First-principles data

According to transition-state theory on optB88-vdW//r²SCAN+rVV10, the reaction [C5H5N]* + Ru(dmbd)(CO)3 → [C5H5N]Ru(dmbd)(CO)2* + CO (Ru(dmbd)(CO)3 = tricarbonyl(2,3-dimethylbutadiene)ruthenium) at a full inhibitor layer of pyridine (bound by pyridine → pyridine*; 2.5 per nm²) on bare Ru(0001) slab (A = 1.57 nm², P = 10 Pa) (remark: not checked against measurements; with estimated vibrations) has an Arrhenius activation energy for desorption of the gaseous product at 250 °C of 0.26 eV and a common logarithm of k_des in s⁻¹ for the volatile product at 250 °C of 12.6. At the transition-state theory on optB88-vdW//r²SCAN+rVV10 level, the reaction Ru(tmm)(CO)3 → Ru(tmm)(CO)2* + CO (Ru(tmm)(CO)3 = tricarbonyl(trimethylenemethane)ruthenium) at a full inhibitor layer of acetic acid (bound by AcOH + OH* → C2H3O2* + H2O; 0.7 per nm²) on methylated amorphous SiO2 (a model of SiOCH), with 2.8 Si-CH3 and 1.4 OH per nm² (1.45 nm² cell, gas at 10 Pa) (remark: not checked against measurements; one patch of a glass that a learned potential made; the slab may have a lower form; with estimated vibrations) shows an Arrhenius activation energy for desorption of the gaseous product at 250 °C of 0.16 eV and a common logarithm of k_des in s⁻¹ for the volatile product at 250 °C of 12.4. At the transition-state theory on HSE06-D3(BJ)//r²SCAN+rVV10 level, the reaction O-H* + MoCl5 → O-MoCl4* + HCl at a full inhibitor layer of (dimethylamino)trimethylsilane (bound by SiMe3(NMe2) + H* → SiC3H9* + C2H7N; 2.5 per nm²), less one molecule per cell, on amorphous Si2N2O slab bearing NH2 (1.7 nm⁻²), OH (3.4 nm⁻²) and NH (3.4 nm⁻²) (A = 1.18 nm², P = 10 Pa) (remark: not checked against measurements; its edge-sharing tetrahedra may be unusually reactive; one patch of a glass that a learned potential made; the slab has a lower form; with estimated vibrations) shows an Arrhenius activation energy for desorption of the gaseous product at 400 °C of 0.33 eV and a common logarithm of k_des in s⁻¹ for the volatile product at 400 °C of 10.4. According to transition-state theory on rev-vdW-DF2//r²SCAN+rVV10, the reaction OH* + aniline → NHPh* + H2O on amorphous Ta2O5 with 4.7 OH per 100 Å² of surface (A = 1.27 nm², P = 10 Pa) (remark: not checked against measurements; one patch of a glass that a learned potential made; the slab has a lower form) has an Arrhenius activation energy for desorption of the gaseous product at 250 °C of 0.41 eV and a common logarithm of k_des in s⁻¹ for the volatile product at 250 °C of 12.2. At the transition-state theory on optB88-vdW//r²SCAN+rVV10 level, the reaction F* + HfCl4 → Cl* + HfFCl3 on amorphous Al2O3 bearing 7.2 fluorine atoms per square nanometer (A = 1.11 nm², P = 10 Pa) (remark: not checked against measurements; one patch of a glass that a learned potential made; other bonds change too; the slab has a lower form; with estimated vibrations) shows an Arrhenius activation energy for desorption of the gaseous product at 250 °C of 1.45 eV and a common logarithm of k_des in s⁻¹ for the volatile product at 250 °C of 4.4. At the transition-state theory on rev-vdW-DF2//r²SCAN+rVV10 level, the reaction Ru(C6H6)(chd·H)* + H2 → Ru(chd·H)(H2)* + C6H6 (with the co-reactant's H-H bond parted) on amorphous Si3N4 with 4.3 NH2 and 4.3 NH per nm², carrying the product of N-H* + Ru(C6H6)(chd) → N-Ru(C6H6)(chd·H)* (1.16 nm² cell, gas at 10 Pa) (remark: not checked against measurements; its edge-sharing tetrahedra may be unusually reactive; one patch of a glass that a learned potential made; the precursor's own reaction is doubtful; the slab has a lower form) shows an Arrhenius activation energy for desorption of the gaseous product at 250 °C of 0.75 eV and a common logarithm of k_des in s⁻¹ for the volatile product at 250 °C of 9.1. According to transition-state theory on optB88-vdW//r²SCAN+rVV10, the reaction C2H3O2* + H2O → AcOH + OH* at a full inhibitor layer of acetic acid (bound by AcOH + OH* → C2H3O2* + H2O; 3.4 per nm²) on amorphous WO3 with 4.1 × 10¹⁴ OH/cm² (model of W native oxide) (A = 1.46 nm², P = 10 Pa) (remark: r2SCAN+rVV10 missed its lab check on layers' densities and losses; one patch of a glass that a learned potential made; other bonds change too) has an Arrhenius activation energy for desorption of the gaseous product at 250 °C of 0.47 eV and a common logarithm of k_des in s⁻¹ for the volatile product at 250 °C of 11.7. At the transition-state theory on optB88-vdW//r²SCAN+rVV10 level, the reaction [C6H6N]* + Hf(MeCp)2Me(OMe) → Me* + [C6H6N]Hf(MeCp)2(OMe) (Hf(MeCp)2Me(OMe) = methoxo(methyl)bis(methylcyclopentadienyl)hafnium) at a full inhibitor layer of aniline (bound by aniline + OH* → C6H6N* + H2O; 4.2 per nm²) on amorphous HfO2 with 6.7 OH per nm² (1.19 nm² cell, gas at 10 Pa) (remark: not checked against measurements; one patch of a glass that a learned potential made; with estimated vibrations) shows an Arrhenius activation energy for desorption of the gaseous product at 250 °C of 1.15 eV and a common logarithm of k_des in s⁻¹ for the volatile product at 250 °C of 9.3. At the transition-state theory on optB88-vdW//r²SCAN+rVV10 level, the reaction OH* + AcOH → OAc* + H2O (AcOH = acetic acid) on TiN(111) ending in a complete oxygen layer at the would-be nitrogen sites, with every third O atom bonded to H (A = 0.93 nm², P = 10 Pa) (remark: not checked against measurements) shows an Arrhenius activation energy for desorption of the gaseous product at 250 °C of 0.68 eV and a common logarithm of k_des in s⁻¹ for the volatile product at 250 °C of 9.0. According to transition-state theory on optB88-vdW//r²SCAN+rVV10, the reaction C6H6N* + H* → aniline at a full inhibitor layer of aniline (bound by aniline + OH* → C6H6N* + H2O; 3.6 per nm²) on model of the native oxide film on cobalt, wurtzite CoO(0001) with bridging OH at a surface density of 5.7 nm⁻² (supercell area of 1.40 nm²) (remark: r2SCAN+rVV10 missed its lab check on layers' densities and losses; other bonds change too; this method nearly closes the oxide's gap) has an Arrhenius activation energy for desorption of the gaseous product at 250 °C of 1.14 eV and a common logarithm of k_des in s⁻¹ for the volatile product at 250 °C of 7.2. At the transition-state theory on r²SCAN+rVV10 level, the reaction [C5H13O2Si]* + Mo(CO)6 → [C5H13O2Si]Mo(CO)5* + CO at a full inhibitor layer of trimethoxy(propyl)silane (bound by Si(nPr)(OMe)3 → SiC5H13O2* + CH2O* + ½ H2; 2.0 per nm²) on bare Mo(110) (1.54 nm² cell, gas at 10 Pa) (remark: not checked against measurements; with estimated vibrations) shows an Arrhenius activation energy for desorption of the gaseous product at 250 °C of 2.08 eV, a lg(A/s⁻¹), desorption of the gaseous product, T = 250 °C of 17.6 and a common logarithm of k_des in s⁻¹ for the volatile product at 250 °C of -2.5. At the transition-state theory on r²SCAN+rVV10 level, the reaction OH* + aniline → NHPh* + H2O on Cu2O(100) with 5.6 bridging OH per nm² (a model of copper's native oxide) (1.43 nm² cell, gas at 10 Pa) (remark: not checked against measurements) shows an Arrhenius activation energy for desorption of the gaseous product at 250 °C of 0.50 eV, a lg(A/s⁻¹), desorption of the gaseous product, T = 250 °C of 15.5 and a common logarithm of k_des in s⁻¹ for the volatile product at 250 °C of 10.7. At the transition-state theory on optB88-vdW//r²SCAN+rVV10 level, the reaction O-H* + Mo(MeCp)(CO)2(NO) → O-Mo(CO)2(NO)* + MeCpH (Mo(MeCp)(CO)2(NO) = dicarbonyl(methylcyclopentadienyl)(nitrosyl)molybdenum) on hydroxylated monoclinic ZrO2(-111) with 4.5 bridging OH nm⁻² (A = 1.33 nm², P = 10 Pa) (remark: not checked against measurements; with estimated vibrations) shows an Arrhenius activation energy for desorption of the gaseous product at 250 °C of 0.50 eV and a common logarithm of k_des in s⁻¹ for the volatile product at 250 °C of 12.5. According to transition-state theory on ωB97M-V//r²SCAN+rVV10, the reaction O-H* + Hf(NO3)4 → O-Hf(NO3)3* + HNO3 on amorphous TiO2 with 4.1 OH per 100 Å² of surface (A = 1.46 nm², P = 10 Pa) (remark: not checked against measurements; one patch of a glass that a learned potential made) has an Arrhenius activation energy for desorption of the gaseous product at 250 °C of 0.86 eV and a common logarithm of k_des in s⁻¹ for the volatile product at 250 °C of 9.9.